First-principles data

Task: estimate the CCSD(T) with measured sublimation enthalpies and rev-vdW-DF2's formation energy of the solid result for the reaction 2 MoOCl4(g) + 21/2 SiH2Cl2(g) → MoSi2(s) + MoO2Cl2(g) + 3/2 SiCl4(g) + 7 SiHCl3(g) + 7 H2(g).
Answer: ΔH_298K for the reaction -8.05 eV

Task: estimate the r²SCAN+rVV10 result for the reaction O-Ta(NMe2)4* + H2O2 → O-Ta(NMe2)3(OOH)* + HNMe2 (co-reactant's ligand exchange; following O-H* + Ta(NMe2)5 → O-Ta(NMe2)4* + HNMe2; the grafted Ta is bonded to one O of the surface) on α-cristobalite SiO2(101) at a hydroxyl coverage of 4.9 nm⁻² (one OH per silanol Si) (calculated in a cell of 1.63 square nanometers) (remark: this method missed its lab check on barriers; a lower path may exist).
Answer: activation energy from the adsorbed state 0.30 eV, transition-state energy relative to the separated reactants -0.50 eV, transition-state energy relative to the adsorbed products 1.32 eV and effective activation barrier E_eff (maximum height of any state above any preceding state, desorption included) 1.29 eV

Q: What does DD-r²SCAN give for a vacancy on the S sublattice (V_S) in zinc-blende ZnS in F-43m (total magnetic moment 0 μB for q = 0 and 1 μB for q = -1) (remark: such values missed their lab check)?
A: The reorganisation energy λ for q = 0, starting at the q = -1 equilibrium geometry is 0.86 eV, the Huang–Rhys factor in charge state 0, starting from the geometry of charge state -1 is 60, the effective phonon energy ħΩ in charge state 0, along the 0/-1 configuration coordinate is 13 meV, the effective phonon energy ħΩ in charge state -1, along the 0/-1 configuration coordinate is 16 meV and the PL FWHM (0 K, hole capture, initial charge -1) is 0.27 eV.

Q: What does ωB97M-V//ωB97X-D3(BJ) give for gaseous Pt(MeCp)Me(NH2) (name: amido(methyl)(methylcyclopentadienyl)platinum) (remark: not checked against measurements)?
A: The IE_ad is 6.30 eV.

Task: estimate the PBEsol on HSE06 geometries result for Au on Si's site next to interstitial Na in diamond cubic Si in Fd-3m (charge +1, spin 1/2, about Cs symmetry, nucleus: Si with 4 Si at 2.35 to 2.47 Å and 1 Na at 2.77 Å, 4.46 Å from the atom with the most spin, mean of 2 alike) (remark: the ground state is unsure; the isotropic part lacks core polarization).
Answer: A_iso(²⁹Si) -7.38 MHz and anisotropic ²⁹Si hyperfine constant b (A∥ = a + 2b) -2.33 MHz

Q: What does r²SCAN molecular dynamics give for the recoil ejection of HfS from the surface of reconstructed bare monoclinic HfO2(001) with O then replaced by S at 8.5 per nm² (collective outward surface-normal recoil of 15.58 eV on HfS with its co-shared ligands, 2 Hf-O, 3 Hf-S and 1 S-Hf substrate bonds, Hf 1.38 Å below the highest atom, 1.06 nm² cell, 0 K, one trajectory, ejecta = kicked atoms and ligands that came along, less those that separated)?
A: The surface-ward force on the departing fragment at 14.91 fs is 5.28 eV/Å, the surface-ward force on the departing fragment at 30.39 fs is 3.97 eV/Å, the surface-ward force on the departing fragment at 47 fs is 2.86 eV/Å, the surface-ward force on the departing fragment at 61.85 fs is 2.88 eV/Å, the surface-ward force on the departing fragment at 82.85 fs is 3.28 eV/Å and the surface-ward force on the departing fragment at 103.84 fs is 2.53 eV/Å.

Task: estimate the LAK on r²SCAN geometries result for titanium-doped silicon (Fd-3m) with a substitutional dopant concentration of 7.7×10²⁰ cm⁻³ (1.56 at.%) (neutral dopants in a periodic supercell, undoped r2SCAN lattice parameters, without SOC) (remark: not checked against measurements).
Answer: free-carrier-to-dopant ratio n_free/N_dop (carriers in host bands) 0.00

Q: What does RPBE//rev-vdW-DF2 give for IrCp(CO)2 adsorbed on Ir(211) precovered with 7.7 NH per nm² (1.82 nm² of surface per periodic cell) (remark: the same calculation in rev-vdW-DF2 missed its lab check on clean surfaces)?
A: The binding energy to the surface (negative if bound) is -0.18 eV.

Q: What does HSE06 give for the Mn–F complex (Mn_Ga–F_N) in hexagonal GaN (charge +1, spin 5/2, about Cs symmetry, nucleus: Ga with 4 N at 1.92 to 1.96 Å, 3.12 Å from the atom with the most spin, mean of 2 alike) (remark: the isotropic part lacks core polarization)?
A: The A_iso(⁶⁹Ga) is 7.63 MHz and the axial hyperfine coupling constant b of ⁶⁹Ga (with A∥ = a + 2b) is 0.66 MHz.

Task: estimate the BEEF-vdW on rescaled rev-vdW-DF2 geometries result for F/ZrSi2(021) with Si termination, F present as an atomic layer (axes c < a < b, 9.8 F atoms/nm²) (remark: the same calculation in rev-vdW-DF2 missed its lab check on pure metals).
Answer: mean adsorption energy per F atom, F taken from gaseous HF minus ½ H2, negative if exothermic -1.25 eV

Task: estimate the RPBE on rescaled r²SCAN geometries result for a freestanding 0.76 nm thick membrane with (111) surface orientation, made of cubic CoSi in P213 (12 atomic layers, inequivalent faces, top face Co-terminated and cut 0.71 Å above the next Si layer, with an ordered N overlayer of 3 atoms/nm² on the top face) (remark: functionals differ widely on its moments).
Answer: density of states at the Fermi energy per conductor atom 0.706 states/(eV atom)

Task: estimate the RPBE//rev-vdW-DF2 result for SiH4* decomposition to SiH3* and H* on the (10-15) face of ruthenium carrying 1.8 acetylacetonate groups per square nanometer (1.69 nm² cell, acac: acetylacetonate) (remark: not checked against measurements; an adsorbed state may be short-lived; it may split as it lands).
Answer: reaction energy for separately adsorbed reactants and products -0.21 eV